Computed values

Calculations on the (100) surface plane of Hf-Ti-Ni compound HfTiNi2 (#11) (film 4.7 angstroms in thickness) with HSE06 yield a work function of 3.98 eV.